First-principles data

LDA run on ordered PbGeSe1.5Te1.5 in Cm finished: calculated band-gap energy = 0.00 eV
PBE run on ordered Si0.375Ge0.625 in P-43m finished: calculated band-gap energy = 0.27 eV
PBE+U run on HT-lithium cobalt oxide finished: calculated band-gap energy = 2.87 eV
PBEsol run on Nb2CO in P-6m2, (11-20) facet, 9.0 Å slab finished: calculated band-gap energy = 0.00 eV